Computed values

compound	space group	case	functional	remark	result
Ag3Pt2	-	thin film exposing the (110) face, thickness ≈ 9 Å, indexed as {210} in the underlying cubic cell, Cu substituted for the outermost Ag	GGA-PBEsol	-	calculated band gap 0.0 eV
Al5Pd6	C2/m, no. 12	Cu-for-Pd substitution (Cu_Pd) (13-fold site), site fraction 1/18	r²SCAN-L	doubtful: it includes the strain energy of another functional's geometry	substitution energy 1.1 eV